Simulation summary

Li₂InBr₃ [P4̄m2, tetragonal], 4 GPa; hybrid DFT (HSE06); calculated Eg 3.47 eV
PbZnSnS₃ [P3m1, trigonal]; HSE03; calculated Eg 0.00 eV
Mo4GeC2Sb [P-6m2], on the lattice of Nb4GeC2Sb; HSE03; calculated Eg 0.00 eV
Ge₄I₃Br₅ [Cm, monoclinic]; TM; calculated Eg 2.09 eV
chalcopyrite silver gallium selenide, +2.4% [110] uniaxial strain, lateral dimensions fixed; DD-r²SCANH; calculated Eg 1.51 eV [experimental value: unstrained AgGaSe2 (chalcopyrite, I-42d): band gap = 1.83 eV (300 K)]
HfZrCu [P4/mmm]; HSE12+SOC; calculated Eg 0.00 eV
Ru₂SiGe₃ [P3m1, trigonal]; hybrid DFT (HSE06); calculated Eg 0.00 eV
MoNbS2Se2 [Amm2]; GFN1-xTB (tight binding) (remark: doubtful: it relaxed to a cell whose proportions differ from the given one's by over 8%); calculated Eg 0.00 eV
YNiB₂ [Amm2, orthorhombic], uniaxially strained by +2.25% along [100]; DFT (LDA); calculated Eg 0.00 eV
CaZn2As2 [P-3m1], -3% biaxial strain in the (0001) plane; PBE0; calculated Eg 2.03 eV
silica [P2₁, monoclinic], 4 GPa; DFT (r2SCAN); calculated Eg 6.59 eV [experimental value: SiO2 (phase not stated) at ambient pressure: band gap = 9.0 eV (300 K)]
LaZrTaO₆ [P3̄1c, trigonal], constrained to the LaTiTaO₆ lattice; hybrid DFT (HSE06); calculated Eg 5.83 eV
Sn2TaSe4Te2 [C2/m], -0.5% biaxial strain in the (001) plane; r²SCAN+D3(BJ); calculated Eg 0.00 eV
Sr3P2 [P-3m1]; hybrid DFT (HSE06); calculated Eg 1.18 eV
delafossite silver indium oxide, uniaxially strained by -1% along [112̄0]; hybrid DFT (HSE06); calculated Eg 1.66 eV [experimental value: unstrained AgInO2 (α, delafossite, R-3m): band gap = 1.92 eV]
yttrium nickelate [R3̄c, rhombohedral]; hybrid DFT (HSE06); calculated Eg 0.00 eV